Calculated properties

We ran PBEsol on the (100) surface of TaNbSn in I4mm (12.3 Å film) and found that its surface formation energy is 2.30 J/m^2. We ran HSE06 on the Pd5Zn(10-10) surface in No. 189 (t_film = 8.2 Å) (remark: doubtful: it includes the strain energy of another functional's geometry) and found that its surface formation energy is 1.55 J/m^2. We ran HSE06 on the ThCr2Si2-type SrCo2Si2(1 0 0) surface (t_film = 3.9 Å) (remark: doubtful: it includes the strain energy of another functional's geometry) and found that its surface formation energy is 1.78 J/m^2. When the MnPdAl2(1 1 0) surface in No. 123 (t_film = 8.0 Å) is calculated with r²SCAN (remark: doubtful: it includes the strain energy of another functional's geometry), the surface formation energy is 1.54 J/m^2. We ran HSE06 on the BaIrPdO6(11-20) surface in No. 149 (t_film = 7.8 Å) (remark: doubtful: it includes the strain energy of another functional's geometry) and found that its surface formation energy is 1.06 J/m^2. When the Mn3Pd7(1 0 0) surface in No. 12 (t_film = 6.8 Å) is calculated with PBEsol (remark: not the ground state), the surface formation energy is 1.88 J/m^2. When the Ta4Ga2N(1 0 0) surface in No. 55 (t_film = 3.6 Å) is calculated with PBEsol, the surface formation energy is 2.67 J/m^2. Experimentally, Mo (phase not stated) has a mean surface energy of 2.63 J/m² (at melting point, in vacuum, zero creep). When the (001) surface of Mo in Pm-3n (10.6 Å film) is calculated with LDA (remark: doubtful: it includes the strain energy of another functional's geometry), the surface formation energy is 3.29 J/m^2. We ran r²SCAN on the Fe3Pt(1 0 0) surface in No. 139 (t_film = 7.3 Å) and found that its surface formation energy is 2.29 J/m^2. When the LiGeBiTe3(11-20) surface in No. 156 (t_film = 4.3 Å) is calculated with r²SCAN, the surface formation energy is 0.18 J/m^2. We ran r²SCAN on the (100) surface of Pb4CdS5 in Immm (4.1 Å film) (remark: doubtful: the cells may differ in a second way, such as a distortion that only some of them made, so their differences needn't come from the stated change) and found that its surface formation energy is 0.23 J/m^2. We ran HISS on the FeCo4Ni4(0 0 1) surface in No. 139 (t_film = 6.9 Å) (remark: doubtful: it includes the strain energy of another functional's geometry) and found that its surface formation energy is 0.93 J/m^2. We ran HSE06 on the MgCu5(1 0 0) surface in No. 12 (t_film = 3.9 Å) (remark: doubtful: it includes the strain energy of another functional's geometry) and found that its surface formation energy is 1.51 J/m^2. When the TiSiO4(0 0 1) surface in No. 113 (t_film = 11.4 Å) is calculated with LDA (remark: doubtful: it includes the strain energy of another functional's geometry), the surface formation energy is 2.46 J/m^2. We ran SOGGA on the Ta2NbSiC4(11-20) surface in No. 156 (t_film = 4.9 Å) (remark: doubtful: it includes the strain energy of another functional's geometry) and found that its surface formation energy is 2.10 J/m^2. We ran r2SCAN+rVV10 on the Hf2Ni4ZnAl(10-10) surface in No. 164 (t_film = 10.5 Å) and found that its surface formation energy is 2.86 J/m^2.